DFT results

- Ag1 Au2 In2 Sn1 [P-4m2, #115], -1.5% biaxial strain in the (001) plane: rMS-RPBEl density of electronic states g(E) within roughly 0.2 eV on either side of the Fermi level 0.344 states/eV per atom, average in-plane stress (σxx + σyy)/2 (tensile > 0) -0.766 GPa
- CaRu2SiP [I4mm]: PBEsol density of electronic states g(E) within roughly 0.2 eV on either side of the Fermi level 0.523 states/eV per atom, polycrystalline shear modulus in the Voigt-Reuss-Hill approximation 84.19 GPa, VRH Young's modulus 209.4 GPa, c11 273.2 GPa, c12 110.2 GPa, c13 79.47 GPa
- Cu2 Ge1 S1 Se1 Te2 Zn1 [Cm, #8], on the lattice of Cu2ZnSiSeSTe2: PBEsol density of electronic states g(E) within roughly 0.2 eV on either side of the Fermi level 0.096 states/eV per atom
- N1 Ru1 Zr1 [P4/nmm, #129]: HSE06 density of electronic states g(E) within roughly 0.2 eV on either side of the Fermi level 0.360 states/eV per atom, polycrystalline shear modulus in the Voigt-Reuss-Hill approximation 166.4 GPa, VRH Young's modulus 414.4 GPa, c11 515.1 GPa, c12 192.5 GPa, c13 140.6 GPa
- Ge1 In1 La2 [Fm-3m, #225]: rMS-RPBEl density of electronic states g(E) within roughly 0.2 eV on either side of the Fermi level 0.796 states/eV per atom, mean Fermi velocity ⟨vF⟩ 4.287 10⁵ m/s
- Pd7Co [Fm-3m]: HSE06 density of electronic states g(E) within roughly 0.2 eV on either side of the Fermi level 0.485 states/eV per atom, spin polarization near the Fermi level -67.28 %, maximum site-projected spin moment 2.586 μ_B
- Pt2CuGa [P4/mmm], on the lattice of Pt2CuAl: r2SCAN density of electronic states g(E) within roughly 0.2 eV on either side of the Fermi level 0.187 states/eV per atom, mean Fermi velocity ⟨vF⟩ 6.373 10⁵ m/s, ħω_p (directional average) 4.307 eV, ab-plane unscreened plasma frequency 3.794 eV, Drude plasma energy ħω_p along the c axis 5.183 eV, direction-averaged ρλ 20.35 10⁻¹⁶ Ω m²
- SrHg2Al2 [I4/mmm]: PBEsol+D3(BJ) density of electronic states g(E) within roughly 0.2 eV on either side of the Fermi level 0.349 states/eV per atom
- Ag1 Cu4 La1 [F-43m, #216]: r2SCAN density of electronic states g(E) within roughly 0.2 eV on either side of the Fermi level 0.511 states/eV per atom, ħω_p (directional average) 3.512 eV, direction-averaged ρλ 19.23 10⁻¹⁶ Ω m²
- Al3 As4 B2 N1 [R3m, #160]: PBEsol density of electronic states g(E) within roughly 0.2 eV on either side of the Fermi level 0.140 states/eV per atom
- Si4 Sn1 [Imma, #74], on the lattice of GeSi4: mTASK density of electronic states g(E) within roughly 0.2 eV on either side of the Fermi level 0.067 states/eV per atom
- Au1 Ba1 Ir1 Ni1 [R3m, #160], on the lattice of BaIrNiCu: r²SCAN+rVV10 density of electronic states g(E) within roughly 0.2 eV on either side of the Fermi level 0.570 states/eV per atom, mean Fermi velocity ⟨vF⟩ 3.375 10⁵ m/s
- Hf1 Ni2 Si2 [I4/mmm, #139], -2% uniaxial strain along [001]: PBEsol density of electronic states g(E) within roughly 0.2 eV on either side of the Fermi level 0.490 states/eV per atom, ħω_p (directional average) 5.497 eV, ab-plane unscreened plasma frequency 4.861 eV, Drude plasma energy ħω_p along the c axis 6.586 eV, direction-averaged ρλ 9.539 10⁻¹⁶ Ω m², resistivity–mean free path product in the basal plane 11.42 10⁻¹⁶ Ω m²
- Co1 Hf1 Ni1 Si3 [R3m, #160]: LDA density of electronic states g(E) within roughly 0.2 eV on either side of the Fermi level 0.357 states/eV per atom
- Ge2 Sn1 [P-3m1, #164], -0.5% biaxial strain in the (0001) plane: rVV10 density of electronic states g(E) within roughly 0.2 eV on either side of the Fermi level 0.061 states/eV per atom
- Hf3TiBi2P2 [P3m1]: PBEsol density of electronic states g(E) within roughly 0.2 eV on either side of the Fermi level 0.286 states/eV per atom, polycrystalline shear modulus in the Voigt-Reuss-Hill approximation 68.29 GPa, VRH Young's modulus 172.1 GPa, c11 180.5 GPa, c12 77.93 GPa, c13 92.16 GPa